Computed values

GeSiCSn (space group P3m1) by PET-OMat-S (machine-learned potential) → cell volume per atom 19.0 Å3/atom
InGaO3 (space group R32), +2% biaxial strain in the (0001) plane by PBEsol → strain energy 9.836 meV atom⁻¹, direction-averaged in-plane stress σip (positive for tension) 7.156 GPa